[r2SCAN meta-GGA] GaIn2Sb3 (P3m1): near-Fermi-level density of states (DOS, window half-width ≈ 0.2 eV) = 0.024 states/eV per atom, Hill-averaged shear modulus GH = 25.03 GPa, Hill-averaged Young's modulus = 63.55 GPa, elastic tensor component C11 = 82.57 GPa, elastic tensor component C12 = 28.81 GPa, elastic tensor component C13 = 24.76 GPa
[r2SCAN meta-GGA] B2 ScRu (Pm-3m): near-Fermi-level density of states (DOS, window half-width ≈ 0.2 eV) = 0.804 states/eV per atom, average Fermi velocity = 5.853 10⁵ m/s